## monoclinic BiSb₃Se₄Te₂ in Pm, monoclinic, +2.4% biaxial strain parallel to (001)
GW (G0W0@PBE) results
theoretical VBM–CBM gap: 0.37 eV

## HfGeSi4Sb8 in I-4
MACE-MPA-0 (machine-learned potential) results
lowest optical phonon frequency at Γ (imaginary shown as negative): -29.64 cm-1

## NbWMo2S8 in Pmm2, +0.8% uniaxial strain along [100]
rev-vdW-DF2 results
volume: 18.2 Å^3/atom

## grattarolaite (Fe₃PO₇), -0.75% biaxial strain parallel to (0001)
PET-OMat-S (machine-learned potential) results
remark: not the ground state; without LO-TO splitting
highest-frequency Γ mode without LO–TO splitting: 1032 cm-1

## tetragonal CePd₂Ge₂ in I4/mmm, tetragonal, under an applied pressure of 8 GPa
WC results
density of states N(E) averaged over approximately E_F ± 0.2 eV: 1.470 states/eV per atom

## tetragonal PbAl₂ZrO₆ in I4̄2m, tetragonal, under an applied pressure of 20 GPa
r2SCAN results
volume: 9.5 Å^3/atom

## wurtzite aluminium nitride, -0.8% biaxial strain parallel to (0001)
PBEsol+D3(BJ) results
lowest optical phonon frequency at Γ (imaginary shown as negative): 230.6 cm-1

## hexagonal ZrSiC₂ in P6₃mc, hexagonal, -2.4% biaxial strain parallel to (0001)
PBEsol results
electron effective mass m*: 0.43 m_0